Calculated properties

Compound	Symmetry	Case	Theory	Remark	Result
titanium(0001) on top of calcium fluoride (110)	-	-	r²SCAN+rVV10	-	spacing 2.21 Å
pentatitanium trisilicide/In2AsP(110) stack	-	-	r²SCAN with HSE06 band edges	this method failed a lab check: a barrier's change between two contacts on one III–V crystal; this method failed a lab check: a barrier's change between two nitrides or other such compounds on Si or Ge	electron barrier -0.230 eV; hole barrier 0.981 eV
rock-salt indium monotelluride (100)/rhombohedral gallium fluoride (11-20)	-	-	r²SCAN+rVV10	this method failed a lab check: work of separation	work of separation 0.455 J/m²
Nd2PtSi3	Fmmm, orthorhombic	partner: Mg(0001)	r²SCAN+rVV10	-	work of adhesion to Mg(0001) by r2SCAN+rVV10 1.58 J/m²; wetting ratio with Mg(0001) by r2SCAN+rVV10 1.11; energy of the interface with Mg(0001) by r2SCAN+rVV10 0.52 J/m²
C15 NdPt2(100)/tetragonal Mn2Au(001)	-	-	r²SCAN+rVV10	-	work of separation 3.36 J/m²; shortest distance across 2.47 Å; contact potential 0.292 eV
film of cubic silicon(100) on monoclinic strontium dialuminate (110)	-	-	r²SCAN+rVV10 with HSE06 band edges	-	valence offset (film less substrate) 3.90 eV; conduction offset (film less substrate) -0.573 eV
Ia-3 Dy2O3(110) on P-43m Cu3NbS4(110)	-	-	r²SCAN+rVV10 with HSE06 band edges	4f levels left out	valence offset (film less substrate) -2.08 eV; conduction offset (film less substrate) 0.837 eV
film of orthorhombic calcium zirconate (010) on cubic strontium titanate (100)	-	-	r²SCAN+rVV10 with HSE06 band edges	-	valence offset (film less substrate) -0.464 eV; conduction offset (film less substrate) 1.83 eV
Fm-3m KCl(100) on I4/mcm KN3(001)	-	-	r²SCAN+rVV10 with HSE06 band edges	-	valence offset (film less substrate) -0.717 eV; conduction offset (film less substrate) 0.357 eV
barium stannate/BiLuO3 heterojunction on a (001) LaYO3 substrate	-	-	a dielectric-dependent hybrid + SOC	-	hole barrier from the first layer into the second -0.805 eV; calculated first layer's gap 2.45 eV; calculated second layer's gap 3.57 eV
film of cubic sodium bromide (110) on tetragonal lanthanum oxytelluride (103)	-	-	r²SCAN+rVV10 with HSE06 band edges	-	valence offset (film less substrate) -2.77 eV; conduction offset (film less substrate) -0.0510 eV
R-3m PtCoO2(0001) on P42/mnm SnO2(101)	-	-	r²SCAN+rVV10 with HSE06 band edges	this method failed a lab check: a barrier's change between two metals on one substrate	electron barrier 1.25 eV; hole barrier 1.60 eV
rhombohedral alumina(01-12) contacted by cubic CoGa(110), fit 2	-	-	r²SCAN+rVV10 with HSE06 band edges	this method failed a lab check: a barrier's change between two metals on one substrate	electron barrier 3.94 eV; hole barrier 4.26 eV
sodium antimonate/lanthanum aluminate heterojunction on a (001) NdGaO3 substrate	-	-	a dielectric-dependent hybrid + SOC	this method failed a lab check: barrier for electrons	electron barrier from the first layer into the second 2.76 eV
Pm-3m KMgF3(100) on Fd-3m Ge(100), fit 4	-	-	r²SCAN+rVV10 with HSE06 band edges	-	valence offset (film less substrate) -5.51 eV; conduction offset (film less substrate) 3.62 eV
copper(001) on top of tellurium dioxide (101)	-	-	r²SCAN+rVV10	this method failed a lab check: a work of adhesion's change between two substrates	work of separation 0.850 J/m²; work of adhesion (at most twice the metal's surface energy) 0.853 J/m²; contact angle 125 degrees
hexagonal tungsten diselenide (0001) contacted by hexagonal titanium(0001)	-	-	r²SCAN+rVV10 with HSE06 band edges	this method failed a lab check: a barrier's change between two metals on one substrate	electron barrier 0.671 eV; hole barrier 0.744 eV
niobium nitride (100)/monolayer gallium selenide	-	-	r²SCAN+rVV10 with HSE06 band edges	this method failed a lab check: a barrier's change between two contacts, against spectra	electron barrier 0.320 eV; hole barrier 2.67 eV
amorphous beryllium titanate/gallium nitride	-	-	r²SCAN with hybrid band edges	a learned potential made the glass; this method failed a lab check: barrier for electrons	electron barrier 0.910 eV
P-3m1 Ti2O(0001) on F-43m AlSb(111)A, fit 2	-	-	r²SCAN+rVV10 with HSE06 band edges	this method failed a lab check: a barrier's change between two metals on one substrate	electron barrier 0.698 eV; hole barrier 0.857 eV
Fm-3m CaO(100) on Fddd RuGa2(001)	-	-	r²SCAN+rVV10	-	work of separation 0.794 J/m²; shortest distance across 2.19 Å; interface dipole -2.31 eV
In0.375Ga0.625As0.125Sb0.875/In0.5Al0.1875Ga0.3125As0.5Sb0.5 heterojunction on a (001) GaSb substrate	-	-	HSE06 + SOC	-	electron barrier from the first layer into the second -0.102 eV; hole barrier from the first layer into the second 0.346 eV; calculated first layer's gap 0.300 eV; calculated second layer's gap 0.544 eV
indium/aluminum arsenide (110) stack	-	-	r²SCAN with HSE06 band edges	this method failed a lab check: a barrier's change between two contacts on one III–V crystal; this method failed a lab check: a barrier's change between two nitrides or other such compounds on Si or Ge	electron barrier 1.15 eV; hole barrier 0.848 eV
cubic lithium bromide (100)/tetragonal BST50(110) [perovskite (100)]	-	-	r²SCAN+rVV10	-	work of separation 0.942 J/m²; shortest distance across 2.10 Å; interface dipole 0.521 eV
tetragonal dizirconium silicide (101)/hexagonal gallium nitride (10-10)	-	-	r²SCAN+rVV10	-	shortest distance across 2.09 Å; interface dipole -0.945 eV
ZrCuSiAs-type AsMnOSm	P4/nmm, tetragonal	-	r²SCAN	4f moments left out	largest atomic moment 3.84 μB; magnetisation 0.00 T; lead of parallel spins over the best other order -496 meV per magnetic atom
platinum(110)/monolayer molybdenum ditelluride	-	-	r²SCAN+rVV10	-	unrelaxed work of separation 1.75 J/m²; spacing 2.33 Å; work function of the contact 5.41 eV; change of vacuum level on adding the sheet -0.966 eV
B3HfW	Cmcm, orthorhombic	-	r²SCAN	-	shear modulus 235 GPa; Young's modulus 559 GPa
film of cubic sodium bromide (100) on tetragonal praseodymium oxychloride (001)	-	-	r²SCAN+rVV10 with HSE06 band edges	4f levels left out	valence offset (film less substrate) 0.388 eV; conduction offset (film less substrate) -0.166 eV
film of trigonal magnesium bromide (0001) on monoclinic indium germanate (010)	-	-	r²SCAN+rVV10 with HSE06 band edges	-	valence offset (film less substrate) -0.181 eV; conduction offset (film less substrate) 1.40 eV
Fm-3m ErSb(100) on Pnnm In4Se3(010)	-	-	r²SCAN+rVV10	this method failed a lab check: work of separation	work of separation 0.337 J/m²
Y3Ni2IrAl3	P-62m	(21-31) surface, no spin	r²SCAN	-	surface energy 1.49 J/m2